Simulation summary

compound; system; method; remark; result
bare TiN(100); "reaction [C5H7O2]* + TiCl4 → Cl* + [C5H7O2]TiCl3* at a full inhibitor layer of acetylacetone (enol) (bound by Hacac → C5H7O2* + ½ H2; 3.4 per nm²), 1.78 nm² cell, gas at 10 Pa"; transition-state theory on optB88-vdW//r2SCAN+rVV10; "not checked against measurements; from a constrained structure, not a true saddle; in the adsorbed product the ligand only bridges to the surface; other bonds change too; the adsorbed precursor is ionized, so this holds only at about one per cell; the product can fall back, so it assumes a further step that takes 1 s; the top may be a constrained point on the way into the layer; with estimated vibrations"; "log10 of the net rate per site in s⁻¹ at 150 °C, ignoring competing reactions -13.2; log10 of the net rate per site in s⁻¹ at 250 °C, ignoring competing reactions -10.9; log10 of the net rate per site in s⁻¹ at 350 °C, ignoring competing reactions -10.7"
bare Ru(0001); "reaction TiCl4 → TiCl3* + Cl* at a full inhibitor layer of bis(dimethylamino)dimethylsilane (bound by SiMe2(NMe2)2 → SiC6H17N2* + ½ H2; 1.9 per nm²), 1.57 nm² cell, gas at 10 Pa"; transition-state theory on optB88-vdW//r2SCAN+rVV10; "not checked against measurements; from a constrained structure, not a true saddle; the adsorbed precursor is ionized, so this holds only at about one per cell; the inhibitors move aside, over an unknown barrier; the product can fall back, so it assumes a further step that takes 1 s; the rate leaves out the wait in a deeper state, so may be far too fast; the top may be a constrained point on the way into the layer; with estimated vibrations"; "log10 of the net rate per site in s⁻¹ at 150 °C, ignoring competing reactions 4.3; log10 of the net rate per site in s⁻¹ at 250 °C, ignoring competing reactions 2.3; log10 of the net rate per site in s⁻¹ at 350 °C, ignoring competing reactions -0.1"
clean W(110); "reaction [C4H10O3Si]H* + MoCl5 → [C4H10O3Si]MoCl4* + HCl at a full inhibitor layer of butyltrihydroxysilane (bound by Si(nBu)(OH)3 → SiC4H11O3* + ½ H2; 5.4 per nm²), 1.48 nm² cell, gas at 10 Pa"; transition-state theory on rev-vdW-DF2//r2SCAN+rVV10; "not checked against measurements; each molecule is taken to wait as the bound ion; from a constrained structure, not a true saddle; the adsorbed precursor is ionized, so this holds only at about one per cell; with estimated vibrations"; "log10 of the net rate per site in s⁻¹ at 250 °C, ignoring competing reactions -12.9; log10 of the net rate per site in s⁻¹ at 400 °C, ignoring competing reactions -9.4; log10 of the net rate per site in s⁻¹ at 550 °C, ignoring competing reactions -8.0"
amorphous SiO2 with 4.1 OH per nm²; "reaction O-[C3H9Si]* + HfCp2Cl2 → O-Hf(C5H5)2Cl* + [C3H9Si]Cl (HfCp2Cl2 = dichlorobis(cyclopentadienyl)hafnium) at a full inhibitor layer of (dimethylamino)trimethylsilane (bound by SiMe3(NMe2) + H* → SiC3H9* + C2H7N; 2.8 per nm²), less one molecule per cell,, 1.45 nm² cell, gas at 10 Pa"; transition-state theory on r2SCAN+rVV10; "not checked against measurements; a higher saddle may lie on the way; one patch of a glass that a learned potential made; the slab has a lower form; with estimated vibrations"; "log10 of the net rate per site in s⁻¹ at 150 °C, ignoring competing reactions -30.1; log10 of the net rate per site in s⁻¹ at 250 °C, ignoring competing reactions -24.8; log10 of the net rate per site in s⁻¹ at 350 °C, ignoring competing reactions -21.1"
clean Mo(110); "reaction [CH3S]* + MoO2Cl2 → Cl* + [CH3S]MoO2Cl at a full inhibitor layer of methanethiol (bound by MeSH → CH3S* + ½ H2; 7.8 per nm²), less one molecule per cell,, 1.54 nm² cell, gas at 10 Pa"; transition-state theory on rev-vdW-DF2//r2SCAN+rVV10; "not checked against measurements; no saddle was found; the products lie above the transition state; with estimated vibrations"; "log10 of the net rate per site in s⁻¹ at 250 °C, ignoring competing reactions -5.7; log10 of the net rate per site in s⁻¹ at 400 °C, ignoring competing reactions -0.2; log10 of the net rate per site in s⁻¹ at 550 °C, ignoring competing reactions 1.6"
a-Si2N2O (NH2: 1.7 nm⁻², OH: 3.4 nm⁻², NH: 3.4 nm⁻²); reaction N-H* + Hf(NEtMe)4 → N-Hf(NEtMe)3* + HNEtMe (Hf(NEtMe)4 = tetrakis(ethylmethylamido)hafnium), 1.18 nm² cell, gas at 10 Pa; transition-state theory on optB88-vdW//r2SCAN+rVV10; "r2SCAN+rVV10 missed its lab check on sticking probabilities; crowded by its periodic images; its edge-sharing tetrahedra may be unusually reactive; one patch of a glass that a learned potential made; the slab has a lower form; with estimated vibrations"; "log10 of the net rate per site in s⁻¹ at 150 °C, ignoring competing reactions 3.2; log10 of the net rate per site in s⁻¹ at 250 °C, ignoring competing reactions 0.8; log10 of the net rate per site in s⁻¹ at 350 °C, ignoring competing reactions -0.9; log10 of the net rate per site in s⁻¹ at 450 °C, ignoring competing reactions -2.1"
amorphous Si3N4 surface with 4.3 NH2 nm⁻² and 4.3 NH nm⁻²; reaction NH2* + Hacac → acac* + NH3 (Hacac = acetylacetone (enol)), 1.16 nm² cell, gas at 10 Pa; transition-state theory on r2SCAN+rVV10; "this method missed its lab check on sticking probabilities; a higher saddle may lie on the way; an upper limit; its edge-sharing tetrahedra may be unusually reactive; one patch of a glass that a learned potential made; the slab has a lower form"; "log10 of the net rate per site in s⁻¹ at 150 °C, ignoring competing reactions -4.0; log10 of the net rate per site in s⁻¹ at 250 °C, ignoring competing reactions -3.6; log10 of the net rate per site in s⁻¹ at 350 °C, ignoring competing reactions -3.3; log10 of the net rate per site in s⁻¹ at 450 °C, ignoring competing reactions -3.0"
OH-terminated amorphous HfO2 (6.7 OH nm⁻²); "reaction O-H* + HfCp(NMe2)3 → O-Hf(C5H5)(NMe2)2* + HNMe2 (HfCp(NMe2)3 = (cyclopentadienyl)tris(dimethylamido)hafnium) at a full inhibitor layer of pyrrole (bound by pyrrole + OH* → C4H4N* + H2O; 3.3 per nm²), less one molecule per cell,, 1.19 nm² cell, gas at 10 Pa"; transition-state theory on HSE06-D3(BJ)//r2SCAN+rVV10; "not checked against measurements; a spectator ligand has slipped on or left its metal; an unconfirmed saddle; one patch of a glass that a learned potential made; the separated products may be too high; with estimated vibrations"; "log10 of the net rate per site in s⁻¹ at 150 °C, ignoring competing reactions -6.7; log10 of the net rate per site in s⁻¹ at 250 °C, ignoring competing reactions -4.2; log10 of the net rate per site in s⁻¹ at 350 °C, ignoring competing reactions -4.4"
OH-terminated amorphous Al2O3 (7.2 OH nm⁻²); "reaction O-H* + MoOCl4 → O-MoOCl3* + HCl at a full inhibitor layer of acetylacetone (enol) (bound by Hacac + OH* → C5H7O2* + H2O; 3.6 per nm²), 1.11 nm² cell, gas at 10 Pa"; transition-state theory on rev-vdW-DF2//r2SCAN+rVV10; "not checked against measurements; a product has no bond to the surface, and might desorb; from a constrained structure, not a true saddle; one patch of a glass that a learned potential made; the adsorbed precursor is ionized, so this holds only at about one per cell; the slab has a lower form; with estimated vibrations"; "log10 of the net rate per site in s⁻¹ at 250 °C, ignoring competing reactions -13.3; log10 of the net rate per site in s⁻¹ at 400 °C, ignoring competing reactions -10.4; log10 of the net rate per site in s⁻¹ at 550 °C, ignoring competing reactions -8.6"
Cu2O(100) with 5.6 bridging OH per nm² (a model of copper's native oxide); reaction O-H* + MoOF4 → O-MoOF3* + HF, 1.43 nm² cell, gas at 10 Pa; transition-state theory on optB88-vdW//r2SCAN+rVV10; "r2SCAN+rVV10 missed its lab check on sticking probabilities; a lower path may exist; an electron probably moves on adsorption"; "log10 of the net rate per site in s⁻¹ at 150 °C, ignoring competing reactions 4.0; log10 of the net rate per site in s⁻¹ at 250 °C, ignoring competing reactions 4.2; log10 of the net rate per site in s⁻¹ at 350 °C, ignoring competing reactions 4.2; log10 of the net rate per site in s⁻¹ at 450 °C, ignoring competing reactions 4.1"
clean Cu(111); "reaction Hf(NMe2)4 → Hf(NMe2)3* + NMe2* (Hf(NMe2)4 = tetrakis(dimethylamido)hafnium) at a full inhibitor layer of butanethiol (bound by BuSH → C4H9S* + ½ H2; 6.1 per nm²), 1.48 nm² cell, gas at 10 Pa"; transition-state theory on optB88-vdW//r2SCAN+rVV10; "not checked against measurements; a surface atom is drawn up, over an unknown barrier; from a constrained structure, not a true saddle; its electronic state is in doubt; the final products' energy is unknown; with estimated vibrations"; "log10 of the net rate per site in s⁻¹ at 150 °C, ignoring competing reactions -42.1; log10 of the net rate per site in s⁻¹ at 250 °C, ignoring competing reactions -35.1; log10 of the net rate per site in s⁻¹ at 350 °C, ignoring competing reactions -30.3"